DFT results

gaseous nPrOH, name: 1-propanol
functional: binary-encounter-Bethe (BEB) theory on Hartree-Fock orbitals with an ωB97M-V threshold
remark: not checked against measurements
electron collisional ionisation rate coefficient in a Maxwellian plasma with kT_e = 2 eV: 1.2e-16 m³/s
electron collisional ionisation rate coefficient in a Maxwellian plasma with kT_e = 3 eV: 1.2e-15 m³/s
electron collisional ionisation rate coefficient in a Maxwellian plasma with kT_e = 5 eV: 9.7e-15 m³/s
electron collisional ionisation rate coefficient in a Maxwellian plasma with kT_e = 10 eV: 5.8e-14 m³/s

monoclinic zirconia (P2_1/c, no. 14), point defect Te_O, on the O site with 4 Zr neighbours at a mean 2.21 Å, net spin 1 μB at charge +3 and 0 μB at charge +2, in a metastable form at charge +2
functional: DFT-HSE06
remark: it has rearranged away from the named sites; one charge is never the lowest (negative U); such barriers missed their lab check, and real ones can be far lower
Marcus barrier height for electron trapping at the defect with charge +3: 0.53 eV

non-crystalline Si3N4 with 4.3 surface NH2 and 4.3 surface NH per square nanometer, reaction N-H* + MoCl5 → N-MoCl4* + HCl at a full inhibitor layer of CF3C2H4SH (bound by CF3C2H4SH + NH2* → C3H4SF3* + NH3; 3.4 per nm²), 1.16 nm² cell
functional: rev-vdW-DF2//r2SCAN+rVV10
remark: not checked against measurements; from a constrained structure, not a true saddle; its edge-sharing tetrahedra may be unusually reactive; one patch of a glass that a learned potential made; the slab has a lower form
transition-state energy relative to the separated reactants: 0.77 eV
energy barrier with respect to the adsorbed state: 1.28 eV
increase in TS energy caused by the inhibitor, relative to the uninhibited surface, each at its best site: 1.61 eV

formation of Hhfac* and OH* from hfac* and H2O* on Cu(111), Hhfac: hexafluoroacetylacetone (enol), hfac: hexafluoroacetylacetonate
functional: harmonic transition-state theory on RPBE//rev-vdW-DF2
remark: a lower minimum lies just before the saddle
log10 of the site-normalized forward rate constant in s⁻¹ at unit coverages, 200 °C: 0.4
log10 of the site-normalized forward rate constant in s⁻¹ at unit coverages, 300 °C: 2.1
log10 of the site-normalized forward rate constant in s⁻¹ at unit coverages, 400 °C: 3.3

silica, lattice O atom given an initial recoil energy, α-quartz structure, bonded to 2 Si, 180-atom cell at 0 K, kicked along [0.1 0.09 -0.19 1], 54° from pointing at a bonded neighbour, on a line that passes 1.3 Å from the Si atom 1.0 Å ahead
functional: r2SCAN molecular dynamics
remark: not checked against measurements
stored energy of the relaxed damage for a recoil energy of 15.7 eV: 7.83 eV
stored energy of the relaxed damage for a recoil energy of 17.2 eV: 7.85 eV

layered hexagonal (held flat) Al0.75Sc0.25N with Ca on 4.17% of the cation sites and Zr on 4.17% of the cation sites, stress-free, one quasi-random Al32Sc12Zr2Ca2N48 cell
functional: DFT-r2SCAN
remark: not checked against measurements
total energy relative to the wurtzite structure: 108.2 meV per formula unit

molybdenum (Im-3m, no. 229), interstitial oxygen atom at the 1/2⟨111⟩ edge dislocation, Burgers vector 1/2⟨111⟩, line along ⟨112⟩, glide plane (110), one defect per 7.7 Å of line
functional: DFT-PBEsol
bulk value of the shortest O bond length: 1.94 angstrom
Löwdin charge of O in the bulk: -0.55 e

gaseous MgMe(NH2), name: amido(methyl)magnesium
functional: ωB97M-V//ωB97X-D3(BJ)
remark: not checked against measurements
VIE: 8.70 eV
adiabatic IP: 8.40 eV

S-doped Σ9 (221)[1-10] symmetric tilt grain boundary in fcc Ir, 1.13 solute atoms per nm²
functional: DFT-r2SCAN
remark: this method missed its lab check
strongest-binding-site segregation energy, relative to the most stable site in bulk Ir (negative if bound): -1.55 eV

reaction TiF2Cl(g) + e⁻ → TiF2⁺(g) + Cl⁻(g) + e⁻
functional: r2SCAN-D4//ωB97X-D3(BJ)
remark: not checked against measurements
thermochemical threshold at 0 K: 9.22 eV

molybdenum disilicide, [1-11] step on the (110) surface, C11b structure, unreconstructed, one layer high, from the vicinal (4 3 -1) surface with terraces 13.7 Å wide, third lowest-energy edge termination in PBEsol at midway chemical potentials, whose least coordinated atom is Mo with 5 neighbours, with 1 fewer Si atom per period than the crystal and its terraces would have, for the Si atom with 7 neighbours within 3.13 Å
functional: DFT-PBEsol
atomic shift from the bulk-truncated position perpendicular to the vicinal plane (positive toward the vacuum): -0.07 angstrom
average change from bulk in the lengths of bonds to neighboring atoms: -0.7 %

an isolated pair of neutral Be and Pt atoms, lowest electronic state found, spin-unrestricted
functional: scalar-relativistic LDA
remark: unlike r2SCAN's
net number of unpaired spins at a separation of 0.2 Å: 0.00
net number of unpaired spins at a separation of 0.25 Å: 0.00